Simulation summary

Hf2InN (space group R3m), (11-20) surface, 9.6 Å film / r²SCAN+SOC / electron work function: 3.5 eV
NbTa4C5, (001)-oriented film, thickness ~9 Å, V replacing the outermost Ta atoms / BEEF-vdW / N(E) within ~0.2 eV of EF: 0.561 states/eV per atom
Sc5YN6 (space group P4/mmm, #123), neutral Sc vacancy defect (site 2 of 3), relative to the pure elements, supercell of 48 atoms / DFT (r2SCAN) / energy of formation: 10.0 eV
alpha-PbO2 (space group Pbcn, #60), Fe substitutional on Pb, 25% Fe doping / hybrid DFT (HSE06) / calculated E_gap (HOMO-LUMO): 0.768 eV / total magnetization of the cell: 2 μB / maximum local spin moment: 1.926 μB
CdCs2GeTe4 (space group I-42m, #121), (100) surface, thickness t = 4.5 Å / HISS+SOC / valence band maximum below the vacuum level: 5.6 eV
Cr5Ir4 (space group I4/mmm) / PBEsol+DMFT / largest long-lived d-shell local moment in the paramagnetic state: 0.648 μB / highest instantaneous on-site magnetic moment of the d electrons: 2.151 μB / quasiparticle mass enhancement: 1.480
NbVMo3 (space group Cmcm), (001) surface, 6.6 Å film / hybrid DFT (HSE06) (remark: doubtful: it includes the strain energy of another functional's geometry) / γ_surf: 3.1 J/m2
RhMnCuSe4 (space group Imma, #74), Sb substitutional on Se (next to 1 Cu, 2 Mn and 1 Rh), site fraction 1/16 / PET-OMat-S (machine-learned potential) (remark: not the ground state) / substitutional energy: 0.9 eV
Ge5SSe3Te (space group R3m, #160), (11-20) surface, thickness t = 5.9 Å / DFT (PBEsol) / electron affinity: 4.3 eV
Pd6ScLa (space group P4/mmm, #123) / rVV10 / N(E) within ~0.4 eV of EF: 0.521 states/eV per atom
BiCu2Ba2S5 (space group C2/m, #12), (010) surface, thickness t = 4.0 Å / DFT (r2SCAN) / γ_surf: 0.4 J/m2
GeS2 (space group P42/nmc), In substituting for Ge, 1 in 18 / r²SCAN+rVV10 (remark: doubtful) / total magnetization of the cell: 1 μB